Calculated properties

Yb16AlPt15Bi16 intermetallic in I-43m, cubic
functional: BEEF-vdW
N(E) within ~0.4 eV of EF: 0.530 states/eV per atom

titanium silicide Ti3Si2 in P4/mbm, tetragonal, W replacing Ti (4-fold site), substitution level 1/18
functional: HSE06
N(E) within ~0.4 eV of EF: 0.489 states/eV per atom